{"compound": "amorphous 59SiO2–41GeO2 (mol%)", "method": "r2SCAN with HSE06's shift", "remark": "a learned potential made the glass", "computed optical band gap Eg from the Tauc plot [eV]": 5.556, "refractive index at a wavelength of 633 nm": 1.543}
{"compound": "amorphous Si80Ta20 oxynitride with 10% N", "method": "a learned potential", "ρ [g/cm^3]": 3.312, "number of atoms per unit volume [atoms/nm³]": 66.305, "mean cation co-ordination number": 4.190}
{"compound": "amorphous As16S84", "method": "r2SCAN+rVV10", "remark": "a learned potential made the glass; this method failed its lab check; its conductivities tend to be low", "thermal conductivity (Allen-Feldman, 100 K) [W/m·K]": 0.142, "thermal conductivity (Allen-Feldman, 150 K) [W/m·K]": 0.153, "thermal conductivity (Allen-Feldman, 200 K) [W/m·K]": 0.157, "thermal conductivity (Allen-Feldman, 250 K) [W/m·K]": 0.160, "thermal conductivity (Allen-Feldman, 400 K) [W/m·K]": 0.163, "thermal conductivity (Allen-Feldman, 500 K) [W/m·K]": 0.163}
{"compound": "amorphous Si47Te53", "method": "r2SCAN+rVV10", "remark": "a learned potential made the glass; this method failed its lab check; its conductivities tend to be low", "harmonic Allen-Feldman heat conductivity at 300 K [W/m·K]": 0.144, "thermal diffusivity α at 300 K [mm²/s]": 0.125}
{"compound": "amorphous As40Sb12S48", "method": "HSE06 hybrid DFT", "remark": "a learned potential made the glass", "computed electronic band gap ignoring tail states [eV]": 2.230}
{"compound": "amorphous C60H40 (ρ = 1.737 g/cm³)", "method": "r2SCAN+rVV10", "remark": "a learned potential made the glass", "pressure P [GPa]": 4.9}
{"compound": "amorphous 67.5HfO2–32.5Al2O3 (mol%)", "method": "r2SCAN+rVV10", "remark": "a learned potential made the glass; this method failed its lab check; its conductivities tend to be low", "harmonic Allen-Feldman heat conductivity at 300 K [W/m·K]": 0.919, "thermal diffusivity α at 300 K [mm²/s]": 0.355}
{"compound": "amorphous 19In2O3–35.7ZnO–27.4ZrO2–17.9HfO2 (mol%)", "method": "r2SCAN+rVV10", "remark": "a learned potential made the glass", "high-frequency dielectric constant": 4.42, "static permittivity εs": 19.1}
{"compound": "amorphous La40O60", "system": "P_O center, avg. over sites", "method": "HSE06 hybrid DFT", "remark": "this method missed its lab check; a learned potential made the glass", "vertical (Franck–Condon) 0 → +1 transition level above the VBM [eV]": 0.80, "Ec − E_vert(0→+1) [eV]": 4.01, "vertical (Franck–Condon) 0 → -1 transition level above the VBM [eV]": 3.10, "Ec − E_vert(0→-1) [eV]": 1.72, "vertical (Franck–Condon) -1 → 0 transition level above the VBM [eV]": 1.49, "Ec − E_vert(-1→0) [eV]": 3.33}
{"compound": "amorphous Sn58In31Ge11 oxide", "method": "r2SCAN+rVV10", "remark": "a learned potential made the glass; this method failed its lab check; its conductivities tend to be low", "harmonic Allen-Feldman heat conductivity at 300 K [W/m·K]": 0.772, "thermal diffusivity α at 300 K [mm²/s]": 0.317}
{"compound": "amorphous 67.1HfO2–15Sc2O3–13.2SiO2–4.8Al2O3 (mol%)", "method": "r2SCAN meta-GGA", "remark": "a learned potential made the glass", "ε(0)": 16.926}
{"compound": "amorphous Si40N40O20", "system": "vanadium substitutional on Si, avg. over sites", "method": "HSE06 hybrid DFT", "remark": "this method missed its lab check in oxides; a learned potential made the glass", "vertical (Franck–Condon) +1 → 0 transition level above the VBM [eV]": 1.89, "Ec − E_vert(+1→0) [eV]": 2.79, "vertical (Franck–Condon) 0 → -1 transition level above the VBM [eV]": 3.17, "Ec − E_vert(0→-1) [eV]": 1.51, "vertical (Franck–Condon) -1 → 0 transition level above the VBM [eV]": 1.32, "Ec − E_vert(-1→0) [eV]": 3.37}